Computed values

formula  symmetry  system  theory  γ_surf [J/m²]
defect stannite zinc gallium selenide  -  (102) slab  r2SCAN+rVV10  0.63
Sr2O2(O2)  C2/m  (20-1) surface  DFT (r2SCAN)  0.11